Simulation summary

Rh at the Σ3 (112)[1-10] symmetric tilt grain boundary in bcc Mo (one solute atom per 0.73 nm²) was studied in DFT-PBEsol (remark: the same calculation in r2SCAN missed its lab check), where its min E_seg vs. substitutional solute in bulk Mo (E_seg < 0: segregation favored) equals -0.53 eV.